Within r²SCAN, Os₂YLu₃ (space group #123) is found to have a highest vibration at Γ, without the longitudinal shift of 160 cm⁻¹, a lowest optical vibration of 49 cm⁻¹ and a frequency of Y in step with its own copies of 79 cm⁻¹.
Within r2SCAN+rVV10, Sr₂TeCl₂ (space group #164) is found to have a highest vibration at Γ, without the longitudinal shift of 186 cm⁻¹, a frequency of the strongest Raman line of 135 cm⁻¹, a scattering efficiency of the strongest Raman line above 50 cm⁻¹ of 121.3 10⁻⁹ per cm and steradian, a scattering efficiency of all the Raman lines above 50 cm⁻¹, longitudinal ones aside of 189.3 10⁻⁹ per cm and steradian and a share of the strongest Raman line in the spectrum's area of 64 %.
PdCs₃H₃ (space group #123) was studied in r²SCAN, where its highest vibration at Γ, without the longitudinal shift equals 1782 cm⁻¹, its frequency of the strongest infrared line equals 734 cm⁻¹, its share of the strongest infrared line in the strength of all equals 42 %, its strength of the strongest infrared line equals 2546 km/mol per formula unit and its strength per volume of all the infrared lines equals 30.17 km/mol per Å³.
Within r2SCAN+rVV10, GeClF (space group P212121) is found to have a highest vibration at Γ, without the longitudinal shift of 454 cm⁻¹, a strongest Raman line between 120 and 400 cm⁻¹ of 277 cm⁻¹, a scattering efficiency of the strongest Raman line between 120 and 400 cm⁻¹ of 459.5 10⁻⁹ per cm and steradian, a scattering efficiency of all the Raman lines between 120 and 400 cm⁻¹, longitudinal ones aside of 835.0 10⁻⁹ per cm and steradian and a share of the strongest Raman line between 120 and 400 cm⁻¹ in the spectrum's area of 30 %.